| Crystal | System | Method | Remark | Result |
|---|---|---|---|---|
| amorphous oxide of Ga and Zn in the atomic ratio 1:1 | Zn atom (bonded to 4 O at 1.91 to 2.04 Å), defect-free, quenched sample 7 | r2SCAN with semicore states | such values missed their lab check; a learned potential made the glass | nuclear quadrupole coupling constant C_Q of ⁶⁷Zn 20.7 MHz |
| amorphous oxide of In and Zn in the atomic ratio 1:2 | Zn atom (bonded to 4 O; 2.88 Å from the defect) at interstitial H (charge +1; as a hydroxyl; nearest metals Zn at 2.4 Å, Zn at 2.4 Å, Zn at 2.5 Å, Zn at 2.6 Å and In at 2.6 Å) | HSE06 on r2SCAN geometries | such values missed their lab check; a learned potential made the glass | nuclear quadrupole coupling constant C_Q of ⁶⁷Zn 26.8 MHz |
| amorphous Ga-Zn oxide (Ga:Zn = 1:2) | Zn atom (with a share of the trapped electrons; neighbours O at 1.93, 1.98 and 1.99 Å; nearest metal Ga at 2.47 Å; 1.51 Å from the defect) at an O vacancy (charge 0; the missing O was bonded to 1 Ga and 2 Zn; nearest metals Ga at 1.5 Å, Zn at 1.5 Å, Zn at 2.1 Å, Ga at 3.2 Å and Zn at 3.4 Å) | LAK on r2SCAN geometries | such values missed their lab check; a learned potential made the glass | nuclear quadrupole coupling constant C_Q of ⁶⁷Zn 10.2 MHz; quadrupolar asymmetry parameter ηQ 0.26 |
| amorphous oxide of Ga and Zn in the atomic ratio 2:1 | Zn atom (bonded to 4 O; 3.59 Å from the defect) at interstitial H (charge +1; as a hydroxyl; nearest metals Ga at 2.3 Å, Zn at 2.6 Å, Zn at 2.6 Å, Ga at 3.0 Å and Zn at 3.3 Å) | DFT (r2SCAN) | such values missed their lab check; a learned potential made the glass | nuclear quadrupole coupling constant C_Q of ⁶⁷Zn -29.8 MHz; quadrupolar asymmetry parameter ηQ 0.25 |
| amorphous oxide of Ga and Zn in the atomic ratio 1:5 | Zn atom (bonded to 4 O; 3.64 Å from the defect) at interstitial H (charge -1; as a hydroxyl; nearest metals Zn at 2.4 Å, Zn at 2.5 Å, Zn at 2.5 Å, Zn at 2.8 Å and Zn at 3.1 Å) | HSE06 on r2SCAN geometries | such values missed their lab check; a learned potential made the glass; it may ionize in a larger cell; metals trap two of the electrons, and in HSE06 such forms are almost never as stable as charge +1; the sign means little, as η is near 1 | nuclear quadrupole coupling constant C_Q of ⁶⁷Zn 19.1 MHz |
| In-Ga-Zn oxide (amorphous, 5:1:6 metal atomic ratio) | Zn atom (bonded to 4 O; 3.70 Å from the defect) at interstitial H (charge -1; as a hydroxyl; nearest metals Zn at 2.4 Å, Zn at 2.4 Å, In at 2.6 Å, In at 2.7 Å and Ga at 3.1 Å) | DFT (r2SCAN) | such values missed their lab check; a learned potential made the glass; it may ionize in a larger cell; metals trap two of the electrons, and in HSE06 such forms are almost never as stable as charge +1 | nuclear quadrupole coupling constant C_Q of ⁶⁷Zn 18.4 MHz; quadrupolar asymmetry parameter ηQ 0.64 |
| amorphous InGaZnO₄ quenched at 3 K/ps | Zn atom (bonded to 4 O; 2.63 Å from the defect) at interstitial H (charge -1; as a hydroxyl; nearest metals Ga at 2.4 Å, Ga at 2.4 Å, Zn at 2.6 Å, Ga at 3.2 Å and Ga at 3.3 Å) | DFT (r2SCAN) | such values missed their lab check; a learned potential made the glass; it may ionize in a larger cell; metals trap two of the electrons, and in HSE06 such forms are almost never as stable as charge +1 | nuclear quadrupole coupling constant C_Q of ⁶⁷Zn -17.1 MHz; quadrupolar asymmetry parameter ηQ 0.71 |
| In-Ga-Zn oxide (amorphous, 1:3:6 metal atomic ratio) | Zn atom (bonded to 3 O; to 4 O without the defect; 2.76 Å from the defect) at an O vacancy (charge +2; the missing O was bonded to 4 Zn; nearest metals Zn at 2.1 Å, Zn at 2.6 Å, Zn at 2.8 Å, Zn at 2.9 Å and Ga at 3.5 Å) | DFT (r2SCAN) | such values missed their lab check; a learned potential made the glass | nuclear quadrupole coupling constant C_Q of ⁶⁷Zn 53.3 MHz; quadrupolar asymmetry parameter ηQ 0.41 |
| amorphous In-Zn oxide (In:Zn = 1:5) | Zn atom (bonded to 4 O; 3.76 Å from the defect) at an O vacancy holding one H (charge -1; as H on metal; the missing O was bonded to 1 In and 3 Zn; nearest metals Zn at 1.8 Å, Zn at 2.0 Å, Zn at 2.2 Å, In at 2.7 Å and Zn at 3.0 Å) | DFT (r2SCAN) | such values missed their lab check; a learned potential made the glass; it may ionize in a larger cell; metals trap two of the electrons, and in HSE06 such forms are almost never as stable as charge +1; includes a lasting rearrangement of the glass | nuclear quadrupole coupling constant C_Q of ⁶⁷Zn 24.6 MHz; quadrupolar asymmetry parameter ηQ 0.51 |
| In-Ga-Zn oxide (amorphous, 2:1:3 metal atomic ratio) | Zn atom (bonded to 4 O; 3.71 Å from the defect) at interstitial H (charge -1; as H on metal; nearest metals Zn at 1.5 Å, Zn at 1.8 Å, Zn at 1.9 Å, Zn at 2.9 Å and Zn at 3.4 Å) | HSE06 on r2SCAN geometries | such values missed their lab check; a learned potential made the glass; usually not the lowest form at this charge; includes a lasting rearrangement of the glass | nuclear quadrupole coupling constant C_Q of ⁶⁷Zn 10.3 MHz |
| In-Ga-Zn oxide (amorphous, 10:1:1 metal atomic ratio) | Zn atom (bonded to 4 O; to 5 O without the defect; 2.91 Å from the defect) at interstitial H (charge -1; as H on metal; nearest metals In at 1.9 Å, In at 2.2 Å, Ga at 2.9 Å, Zn at 2.9 Å and In at 3.1 Å) | LAK on r2SCAN geometries | such values missed their lab check; a learned potential made the glass; usually not the lowest form at this charge | nuclear quadrupole coupling constant C_Q of ⁶⁷Zn 35.0 MHz |
| amorphous oxide of In and Zn in the atomic ratio 5:1 | Zn atom (bonded to 4 O at 1.93 to 1.99 Å), defect-free, quenched sample 3 | LAK on r2SCAN geometries | such values missed their lab check; a learned potential made the glass | nuclear quadrupole coupling constant C_Q of ⁶⁷Zn 19.1 MHz |
| amorphous oxide of Ga and Zn in the atomic ratio 5:1 | Zn atom (bonded to 5 O; 3.17 Å from the defect) at an O vacancy holding one H (charge -1; as H on metal; the missing O was bonded to 3 Ga; nearest metals Ga at 1.6 Å, Ga at 2.1 Å, Ga at 2.2 Å, Zn at 3.2 Å and Ga at 3.6 Å) | LAK on r2SCAN geometries | such values missed their lab check; a learned potential made the glass; metals trap two of the electrons | nuclear quadrupole coupling constant C_Q of ⁶⁷Zn 27.2 MHz |
| amorphous In-Ga-Zn oxide (In:Ga:Zn = 1:2:1) | Zn atom (bonded to 4 O at 1.91 to 2.12 Å), defect-free, quenched sample 5 | r2SCAN with semicore states | such values missed their lab check; a learned potential made the glass; the sign means little, as η is near 1 | nuclear quadrupole coupling constant C_Q of ⁶⁷Zn 20.9 MHz |
| In-Ga-Zn oxide (amorphous, 1:1:4 metal atomic ratio) | Zn atom (bonded to 4 O at 1.91 to 2.09 Å) (the higher in coupling of 2 such), defect-free, quenched sample 6 | r2SCAN with semicore states | such values missed their lab check; a learned potential made the glass | nuclear quadrupole coupling constant C_Q of ⁶⁷Zn 22.8 MHz |
| In-Ga-Zn oxide (amorphous, 2:1:2 metal atomic ratio) | Zn atom (bonded to 4 O; 2.32 Å from the defect) at an O vacancy (charge 0; the missing O was bonded to 1 In and 3 Zn; nearest metals Zn at 1.5 Å, In at 1.9 Å, Zn at 2.3 Å, Zn at 2.5 Å and Zn at 3.7 Å) | HSE06 on r2SCAN geometries | such values missed their lab check; a learned potential made the glass | nuclear quadrupole coupling constant C_Q of ⁶⁷Zn -22.9 MHz |